Task: estimate the r2SCAN result for a neutral Pt-on-Rh antisite in La3Rh2PtSn3 (P31m, No. 157) (27-atom simulation cell).
Answer: average outward displacement of the defect's nearest neighbors 0.025 Å and maximum host-atom displacement 0.030 Å

Q: What does PBEsol give for a neutral Ti vacancy in a sheet of HfTi2Te6 (36-atom cell, chemical potentials of the pure elements) (remark: doubtful)?
A: The defect formation energy is 4.02 eV.

Q: What does r2SCAN give for BaRhAl6 (P4/mmm, No. 123)?
A: The DOS within ~0.4 eV of E_F is 0.363 states/eV per atom.

Task: estimate the optB88-vdW result for the (11-20) face of RbSnInCl6 (P312, No. 149) (film thickness 3.5 Å) (remark: doubtful: it includes the strain energy of another functional's geometry).
Answer: surface energy γ 0.24 J/m^2

Task: estimate the PBEsol result for the (110) face of Ba2Se3 (I4_1md, No. 109) (film thickness 12.8 Å).
Answer: CBM depth below vacuum 3.57 eV

Q: What does r2SCAN give for the (010) face of MnFe2Co3 (Cmmm, No. 65) (film thickness 8.0 Å)?
A: The net magnetization is 2.41 μ_B/atom.

Q: What does HISS give for the (100) surface of Na5GaGe2 (P21/m) (11.1 Å film)?
A: The theoretical band gap is 0.24 eV.

Q: What does rVV10 give for a sheet of WMoS3Se (P2/m) (1 layer) (remark: doubtful)?
A: The IP is 5.57 eV.